Computed values

Q: What does ωB97M-V/SMD//B3LYP-D4 with no outer waters give for the aqueous species B(H3SiO4)(OH)3⁻ (tetrahedral, singlet, ligand bound by 1 O, protonated at O ×3; ligand, in any protonation state: silicate)?
A: The B IAO atomic charge is 0.88 e, the total IAO charge on coordinated H3SiO4 is -0.55 e, the average OH ligand charge (IAO) is -0.44 e and the most positive H atomic charge (IAO) is 0.419 e.